First-principles data

r²SCAN predicts that tetragonal V2BiInO8 (#82) (superlattice, 1/1 stacking) has a volume per atom of 11.9 A^3/atom.
r²SCAN predicts that tetragonal AuLa2LiO2S2 (#115) has a hole effective mass (harmonic mean over directions) of 0.679 m0.
r2SCAN+D4 gives a two-dimensional crystal of Po2Bi2S (180°-twisted bilayer, Po-on-Po stacking) an adhesion energy between the two layers of 0.172 J m-2.
MGGAC gives tetragonal SnNbAs (#129) a density of states within about 0.4 eV of the Fermi energy of 0.302 states/eV per atom.
r²SCAN predicts that tetragonal NiCuO2 (#115) (superlattice, 2/2 stacking) has a ρ_calc of 6.296 g cm⁻³, an average distance from each atom to its closest neighbor of 1.893 Å, an a-axis lattice constant of 2.833 Å, a c lattice constant of 10.14 Å, a Cu–neighbour distance averaged over the 4 closest atoms of 1.927 Å and a Ni–neighbour distance averaged over the 4 closest atoms of 1.875 Å.
HSE gives cubic V2KCsN4 (#216) (remark: doubtful) a hole effective mass (harmonic mean over directions) of 0.289 m0.
optB88-vdW gives KNaCu2Te2 (P-3m1) an electron effective mass of 0.11 m0.
GGA-PBEsol predicts that tetragonal SnSi3 (#122) has a hole effective mass (harmonic mean over directions) of 0.175 m0.
r2SCAN+D4 gives monoclinic CuAuCs2Se2 (#12) a volume per atom of 37.6 A^3/atom.
GGA-PBEsol gives orthorhombic PtPdFeMg (#47) (superlattice, 2/2 stacking) a Pd–neighbour distance averaged over the 12 closest atoms of 2.742 Å.
r²SCAN predicts that LaCmBr6 (P-6) has a largest on-site spin moment of 6.545 Bohr magnetons.
optPBE-vdW gives hexagonal NbScC2 (#194) (remark: doubtful: it includes the strain energy of another functional's geometry) a heat of formation of -0.65 eV/atom.